Simulation summary

- VSb4 [C2/c]: HSE06 (remark: doubtful: it relaxed to a cell whose proportions differ from the given one's by over 8%) atomic volume 29 A^3/atom